Calculated properties

In experiments on Ag (Fm-3m), the density is 10.5 g/cm³ (cubic close-packed) and the cohesive energy is 284.9 kJ/mol, or 2.953 eV per atom. Calculations on Ag (Fm-3m) with r2SCAN+rVV10 yield a theoretical density of 10.58 g/cm³, an E_hull (compound itself excluded from the hull) of 2 meV per atom, a cohesive energy of 3.17 eV atom⁻¹ and a total DOS at the Fermi energy of 0.25 per eV per atom.

Calculations on cubic SrCaAlTaO6 (F-43m) with r²SCAN yield a theoretical density of 6.21 g/cm³ and a cohesive energy of 6.59 eV atom⁻¹.

Calculations on Heusler Co2FeGa with r²SCAN yield a theoretical density of 8.86 g/cm³, a cohesive energy of 4.49 eV atom⁻¹ and a total DOS at the Fermi energy of 0.342 per eV per atom.

With r²SCAN, we obtain for trigonal Cs2Zr10Se15 (P321) a theoretical density of 5.55 g/cm³, an E_hull (compound itself excluded from the hull) of 88 meV per atom, a cohesive energy of 5.09 eV atom⁻¹ and a total DOS at the Fermi energy of 0.47 per eV per atom.

Calculations on hexagonal NiCu8P3 (P63) with r²SCAN yield a theoretical density of 7.58 g/cm³, an E_hull (compound itself excluded from the hull) of 59 meV per atom, a cohesive energy of 3.91 eV atom⁻¹ and a total DOS at the Fermi energy of 0.21 per eV per atom.

Calculations on tetragonal Ti2RuO6 (P42/mnm) with r²SCAN yield a theoretical density of 5.13 g/cm³, an E_hull (compound itself excluded from the hull) of 58 meV per atom and a cohesive energy of 6.19 eV atom⁻¹.

With r2SCAN+rVV10, we obtain for orthorhombic Cs2ZnSnS4 (Fddd) a theoretical density of 3.80 g/cm³, an E_hull (compound itself excluded from the hull) of 23 meV per atom and a cohesive energy of 3.47 eV atom⁻¹.

Calculations on tetragonal MgAl2SnN4 (P-421c) with r²SCAN yield a theoretical density of 4.35 g/cm³, an E_hull (compound itself excluded from the hull) of 81 meV per atom and a cohesive energy of 4.90 eV atom⁻¹.

With r2SCAN+rVV10, we obtain for trigonal cadmium metaarsenate (P-31m) a theoretical density of 6.03 g/cm³, an E_hull (compound itself excluded from the hull) of -79 meV per atom and a cohesive energy of 4.20 eV atom⁻¹.

Calculations on trigonal Li3Ga2Nb4O8 (P-3m1) with r²SCAN yield a theoretical density of 5.99 g/cm³, a cohesive energy of 5.77 eV atom⁻¹ and a total DOS at the Fermi energy of 0.043 per eV per atom.

With r2SCAN+rVV10, we obtain for triclinic Tl13Sb5O2 (P-1) a theoretical density of 9.54 g/cm³, an E_hull (compound itself excluded from the hull) of 12 meV per atom, a cohesive energy of 2.77 eV atom⁻¹ and a total DOS at the Fermi energy of 0.10 per eV per atom.

In the lab, Co (P63/mmc) shows a density of 8.9 g/cm³ (hexagonal, 298 K) and a cohesive energy of 101.6 kcal/mol (300 K, heat of atomization). Calculations on hcp cobalt metal with r²SCAN yield a theoretical density of 9.21 g/cm³, an E_hull (compound itself excluded from the hull) of 34 meV per atom, a cohesive energy of 4.70 eV atom⁻¹ and a total DOS at the Fermi energy of 0.79 per eV per atom.